Computed values

Compound, Symmetry, Functional, Net magnetic moment [μB per atom]
Tl4PbBi3, P4/mmm, r2SCAN, 0.0